Computed values

* clean C54-TiSi2(001) surface, reaction Hf(MeCp)2Me(OMe) → Hf(MeCp)2(OMe)* + Me* (Hf(MeCp)2Me(OMe) = methoxo(methyl)bis(methylcyclopentadienyl)hafnium), slab cell with a surface area of 1.57 nm²: r²SCAN+rVV10 (remark: this method missed its lab check on barriers; a lower, reacted state exists; the saddle may be that of another motion; the slab has a lower form) activation barrier relative to the adsorbed state 0.32 eV
* bare Co(0001) slab, reaction C5H14NSi* → CH3* + C4H11NSi* at a full inhibitor layer of (dimethylamino)trimethylsilane (bound by SiMe3(NMe2) → SiC5H14N* + ½ H2; 2.0 per nm²), slab cell with a surface area of 1.47 nm²: optB88-vdW//r²SCAN+rVV10 (remark: r2SCAN+rVV10 missed its lab check on layers' densities and losses) kinetic barrier 1.03 eV
* amorphous HfO2 with 6.7 F per nm², reaction F* + HfCp(NMe2)3 → NMe2* + Hf(C5H5)F(NMe2)2 (HfCp(NMe2)3 = (cyclopentadienyl)tris(dimethylamido)hafnium), 1.19 nm² cell: rev-vdW-DF2//r²SCAN+rVV10 (remark: r2SCAN+rVV10 missed its lab check on barriers; one patch of a glass that a learned potential made; the saddle may be that of another motion; the slab has a lower form) activation barrier relative to the adsorbed state 0.81 eV, ΔE‡ relative to the separated reactants -0.95 eV
* bare TiN(100), reaction Ru(EtCp)(NC4H4) → Ru(EtCp)* + NC4H4* (Ru(EtCp)(NC4H4) = (ethylcyclopentadienyl)(pyrrolyl)ruthenium) at a full inhibitor layer of acetylacetone (enol) (bound by Hacac → C5H7O2* + ½ H2; 3.4 per nm²), 1.78 nm² cell: r²SCAN+rVV10 (remark: not checked against measurements; a surface atom is drawn up, over an unknown barrier; from a constrained structure, not a true saddle; its electronic state is in doubt) activation barrier relative to the adsorbed state 6.55 eV
* bare Ru(0001), reaction C2H5S* → C2H5* + S* at a full inhibitor layer of diethyl disulfide (bound by Et2S2 → 2 C2H5S*; 2.5 per nm²), 1.57 nm² cell: r²SCAN+rVV10 (remark: this method missed its lab check on layers' densities and losses) kinetic barrier 0.58 eV
* bare Mo(110) slab, reaction C4H7O* + H2 → C4H8O + H* at a full inhibitor layer of butanoic acid (bound by nPrCOOH → C4H7O* + O* + ½ H2; 3.9 per nm²), slab cell with a surface area of 1.54 nm²: r²SCAN+rVV10 (remark: this method missed its lab check on layers' densities and losses; the top comes before the co-reactant splits) activation barrier relative to the adsorbed state 0.28 eV, ΔE‡ relative to the separated reactants 0.22 eV
* amorphous SiO2 with 4.1 OH per nm², carrying the product of O-H* + CoCp2 → O-Co(C5H5)* + CpH, reaction Co(C5H5)* + H2 → CoH* + CpH, 1.45 nm² cell: optB88-vdW//r²SCAN+rVV10 (remark: not checked against measurements; a spin crossing wasn't calculated; one patch of a glass that a learned potential made; the precursor's own reaction is doubtful; the slab has a lower form) activation barrier relative to the adsorbed state 0.75 eV, ΔE‡ relative to the separated reactants -0.07 eV
* H–Si(110) (every top-layer Si singly H-terminated), reaction Ru(dmbd)(CO)3 → Ru(dmbd)(CO)2* + CO (Ru(dmbd)(CO)3 = tricarbonyl(2,3-dimethylbutadiene)ruthenium), slab cell with a surface area of 1.25 nm²: r²SCAN+rVV10 (remark: this method missed its lab check on barriers) activation barrier relative to the adsorbed state 1.64 eV, ΔE‡ relative to the separated reactants 1.18 eV
* 2×1 reconstruction of the Si0.5Ge0.5 (100) surface terminated with one hydrogen per dimerized atom, reaction GeCl4 → GeCl3* + Cl*, slab cell with a surface area of 1.22 nm²: HSE06-D3(BJ)//r²SCAN+rVV10 (remark: r2SCAN+rVV10 missed its lab check on barriers; one random arrangement of the alloy; other bonds change too) activation barrier relative to the adsorbed state 1.61 eV, ΔE‡ relative to the separated reactants 1.09 eV
* amorphous WO3 surface bearing 4.1 OH groups per square nanometer, a model of the native oxide on W metal, reaction C5H13O2Si* + H2 → C5H14O2Si + H* at a full inhibitor layer of trimethoxy(propyl)silane (bound by Si(nPr)(OMe)3 + H* → SiC5H13O2* + CH4O; 2.0 per nm²), slab cell with a surface area of 1.46 nm²: HSE06-D3(BJ)//r²SCAN+rVV10 (remark: r2SCAN+rVV10 missed its lab check on layers' densities and losses; one patch of a glass that a learned potential made; the saddle covers only part of the step) activation barrier relative to the adsorbed state 2.44 eV, ΔE‡ relative to the separated reactants 2.37 eV
* hydroxylated m-ZrO2(-111) with 4.5 bridging OH/nm², reaction Ru(C6H6)(chd) → Ru(C6H6)* + chd (Ru(C6H6)(chd) = (benzene)(1,3-cyclohexadiene)ruthenium), slab cell with a surface area of 1.33 nm²: optB88-vdW//r²SCAN+rVV10 (remark: r2SCAN+rVV10 missed its lab check on barriers; a lower path may exist) activation barrier relative to the adsorbed state 1.99 eV, ΔE‡ relative to the separated reactants 0.96 eV
* bare amorphous Al2O3, reaction Ru(EtCp)2 → Ru(EtCp)* + EtCp* (Ru(EtCp)2 = bis(ethylcyclopentadienyl)ruthenium) at a full inhibitor layer of aniline (bound by aniline → C6H6N* + H*; 2.7 per nm²), less one molecule per cell,, 1.11 nm² cell: ωB97M-V//r²SCAN+rVV10 (remark: not checked against measurements; an unconfirmed saddle; crowded by its periodic images; one patch of a glass that a learned potential made) activation barrier relative to the adsorbed state 4.38 eV
* amorphous Si3N4 with 4.3 NH2 and 4.3 NH per nm², carrying the product of N-H* + MoO2(acac)2 → N-MoO2(acac)* + Hacac, reaction MoO2(acac)* + H2 → MoHO2* + Hacac, slab cell with a surface area of 2.33 nm²: HSE06-D3(BJ)//r²SCAN+rVV10 (remark: not checked against measurements; its edge-sharing tetrahedra may be unusually reactive; one patch of a glass that a learned potential made; the precursor's own reaction is doubtful; the reference surface relaxed to a lower form; the slab has a lower form) activation barrier relative to the adsorbed state 1.41 eV, ΔE‡ relative to the separated reactants 1.33 eV, ΔEr for forming the adsorbed products from the non-interacting reactants 0.91 eV, reaction energy to the fully separated products, referenced to the separated reactants 1.21 eV, desorption energy E_des of the gas-phase product 0.30 eV
* native cobalt oxide, modelled as wurtzite CoO(0001) with 5.7 bridging OH/nm², reaction Hf(NO3)4 → Hf(NO3)3* + NO3*, slab cell with a surface area of 1.40 nm²: HSE06-D3(BJ)//r²SCAN+rVV10 (remark: r2SCAN+rVV10 missed its lab check on barriers; a lower path may exist; includes a rearrangement of the surface; the adsorbed molecule has a nearly broken bond) activation barrier relative to the adsorbed state 0.91 eV
* 4H-SiC(0001) with each outermost Si atom capped by a single OH, reaction O-H* + Hf(OtBu)4 → O-Hf(OtBu)3* + tBuOH (Hf(OtBu)4 = tetrakis(tert-butoxo)hafnium), slab cell with a surface area of 1.80 nm²: HSE06-D3(BJ)//r²SCAN+rVV10 (remark: r2SCAN+rVV10 missed its lab check on barriers; on the hexagonally stacked one of this polytype's two terraces) activation barrier relative to the adsorbed state 0.64 eV, ΔE‡ relative to the separated reactants -0.25 eV
* bare W(110) slab, reaction C5H7N2* + H2O → IMe + OH* at a full inhibitor layer of 1,3-dimethylimidazol-2-ylidene (bound by IMe → C5H7N2* + ½ H2; 3.4 per nm²), slab cell with a surface area of 1.48 nm²: rev-vdW-DF2//r²SCAN+rVV10 (remark: r2SCAN+rVV10 missed its lab check on layers' densities and losses; other bonds change too) activation barrier relative to the adsorbed state 0.55 eV, ΔE‡ relative to the separated reactants 0.23 eV, ΔEr for forming the adsorbed products from the non-interacting reactants -0.55 eV, reaction energy to the fully separated products, referenced to the separated reactants 0.97 eV, desorption energy E_des of the gas-phase product 1.52 eV
* bare Cu(111) slab, reaction Ru(tmm)(CO)3 → Ru(tmm)(CO)2* + CO* (Ru(tmm)(CO)3 = tricarbonyl(trimethylenemethane)ruthenium), slab cell with a surface area of 0.88 nm²: RPBE//r²SCAN+rVV10 (remark: r2SCAN+rVV10 missed its lab check on barriers; a lower, reacted state exists; an approximate top, which may be no true saddle) activation barrier relative to the adsorbed state 0.25 eV
* disordered RuO2 adlayer on Ru(0001) with surface OH coverage of 3.8 per nm² (model of native RuOx on Ru), reaction [C4H9S]* + MoCl5 → Cl* + [C4H9S]MoCl4 at a full inhibitor layer of butanethiol (bound by BuSH + OH* → C4H9S* + H2O; 3.8 per nm²), slab cell with a surface area of 1.57 nm²: r²SCAN+rVV10 (remark: not checked against measurements; an unconfirmed saddle; one patch of a glass that a learned potential made; the adsorbed precursor is ionized, so this holds only at about one per cell) activation barrier relative to the adsorbed state 0.41 eV
* bare cubic TaN(100), distorted, reaction HfCp2Cl2 → Hf(C5H5)2Cl* + Cl* (HfCp2Cl2 = dichlorobis(cyclopentadienyl)hafnium), 1.54 nm² cell: rev-vdW-DF2//r²SCAN+rVV10 (remark: r2SCAN+rVV10 missed its lab check on barriers; a structure isn't fully relaxed; its electronic state is in doubt; the ideal slab's distortion is peculiar to this cell) activation barrier relative to the adsorbed state 0.33 eV, ΔE‡ relative to the separated reactants -1.88 eV
* amorphous TiO2 with 4.1 OH per nm², carrying the product of O-H* + Ru(EtCp)(NC4H4) → O-Ru(EtCp)* + pyrrole, reaction Ru(EtCp)* + H2 → RuH(EtCp)* + H* (with that H on an atom that held the fragment), 1.46 nm² cell: optB88-vdW//r²SCAN+rVV10 (remark: not checked against measurements; one patch of a glass that a learned potential made) activation barrier relative to the adsorbed state 1.35 eV, ΔE‡ relative to the separated reactants 1.16 eV
* bare Pt(111) slab, reaction Ru(acac)2(CO)2 → Ru(acac)2(CO)* + CO* (Ru(acac)2(CO)2 = bis(acetylacetonato)dicarbonylruthenium), slab cell with a surface area of 1.67 nm²: rev-vdW-DF2//r²SCAN+rVV10 (remark: r2SCAN+rVV10 missed its lab check on barriers; the adsorbed molecule has a nearly broken bond) activation barrier relative to the adsorbed state 0.84 eV
* amorphous MoO3 slab with a surface OH density of 4.1 per nm², modeling the native oxide on molybdenum, reaction C6H6N* + H2 → aniline + H* at a full inhibitor layer of aniline (bound by aniline + OH* → C6H6N* + H2O; 2.7 per nm²), slab cell with a surface area of 1.46 nm²: HSE06-D3(BJ)//r²SCAN+rVV10 (remark: r2SCAN+rVV10 missed its lab check on layers' densities and losses; a lower path may exist; a structure isn't fully relaxed; one patch of a glass that a learned potential made) activation barrier relative to the adsorbed state 2.02 eV, ΔE‡ relative to the separated reactants 1.94 eV